compound  system  theory  remark  result
α-cristobalite SiO2(101) with 4.9 single silanols per nm²  etch step (*O)3Si(OH) + COF2(g) → (*O)3SiF + COF(OH)(g) (COF2 replacing OH), 1.63 nm² cell  transition-state theory on ωB97M-V//r2SCAN+rVV10  r2SCAN+rVV10 missed its lab check on barriers  log10 of the rate of crossing the barrier in s⁻¹ (from the gas at 1 Torr, per free site, 25 °C) -15.2; log10 of the rate of crossing the barrier in s⁻¹ (from the gas at 1 Torr, per free site, 250 °C) -8.7; log10 of the rate of crossing the barrier in s⁻¹ (from the gas at 1 Torr, per free site, 600 °C) -5.1; log10 of the rate constant of crossing the barrier in s⁻¹ (from the adsorbed state, 25 °C) -10.4; log10 of the rate constant of crossing the barrier in s⁻¹ (from the adsorbed state, 250 °C) -1.3; log10 of the rate constant of crossing the barrier in s⁻¹ (from the adsorbed state, 600 °C) 3.4
Si(111) with one H bonded to every outermost Si atom  etch step (*Si)2SiF2 + HF(g) → (*Si)SiF3 + *SiH (HF breaking the Si-Si back bond; once the site has reacted with 1 HF), 1.15 nm² cell  transition-state theory on HSE06-D3(BJ)//r2SCAN+rVV10  r2SCAN+rVV10 missed its lab check on barriers  log10 of the rate of crossing the barrier in s⁻¹ (from the gas at 1 Torr, per free site, 25 °C) -15.9; log10 of the rate of crossing the barrier in s⁻¹ (from the gas at 1 Torr, per free site, 250 °C) -8.0; log10 of the rate of crossing the barrier in s⁻¹ (from the gas at 1 Torr, per free site, 600 °C) -3.7; log10 of the rate constant of crossing the barrier in s⁻¹ (from the adsorbed state, 25 °C) -10.3; log10 of the rate constant of crossing the barrier in s⁻¹ (from the adsorbed state, 250 °C) -1.0